{"formula": "wurtzite GaN", "sg": "P63mc", "case": "B on Ga's site next to a vacancy of Ga, net spin 2 μB at charge +1 and 3 μB at charge 0", "xc": "hybrid DFT (HSE06)", "remark": "the same atoms are lower as another defect; may be a broken-symmetry spin state; the spin is unsure; the carrier's state changes on the way, so the curve is extrapolated; the carrier changes its orbital on the way; such barriers missed their lab check, and real ones can be far lower", "Marcus capture barrier (electron capture at charge +1) [eV]": 2.17}
{"formula": "gallium phosphide (GaP)", "case": "phosphorus vacancy, net spin 0 μB at charge -1 and 1 μB at charge -2", "xc": "DD-r²SCAN", "remark": "one charge is never the lowest (negative U); such barriers missed their lab check, and real ones can be far lower", "Marcus capture barrier (electron capture at charge -1) [eV]": 0.00}
{"formula": "3C-SiC", "sg": "F-43m", "case": "Ag on Si's site, net spin 2 μB at charge -1 and 1 μB at charge -2", "xc": "DFT (r2SCAN)", "remark": "the spin is unsure; one charge would lose its carrier to a band; from an extrapolated curve; such barriers missed their lab check, and real ones can be far lower", "Marcus capture barrier (electron capture at charge -1) [eV]": 0.07}